crystal, case, functional, remark, transition level above valence band of amorphous Hf0.5Zr0.5O2 (0/-1) [eV]
defect complex of an oxygen vacancy and an added fluorine atom near the a-Hf₀.₅Zr₀.₅O₂/a-SiO₂ heterointerface, "within non-crystalline Hf₀.₅Zr₀.₅O₂, 0.3 Å from interface no. 1", DFT (r2SCAN), one site in one model; a metastable level in HSE06; includes a wider rearrangement of the stack; its depth differs with its charge; the same calculation in HSE06 missed its lab check, 2.54